Simulation summary

Compound  Case  Functional  Remark  Core-level Hf 4f7/2 binding energy (from the vacuum level of the adsorbate-free surface, calibrated to one measured line) [eV]
hydroxyl-covered monoclinic HfO2(-111) with OH densities of 2.3 nm⁻² (terminal) and 2.3 nm⁻² (bridging)  Hf atom (in C9H24HfN3O3; bonded to 3 N, and to 2 O of the surface) of the adsorbed product of the step O-Hf(NEtMe)3* + O3 → O-Hf(NEtMe)2(NMeCHMe-OOOH)* (earlier: Hf(NEtMe)4 binds at O-H and loses NEtMe as HNEtMe), adsorbate coverage of 0.76 per nm²  PBEsol ΔSCF on r2SCAN+rVV10 geometries  its lab check passed, but had no case like this; its calibration, in a metal, may not carry over; the product may have lower forms; less sure for a transition metal in a compound  20.51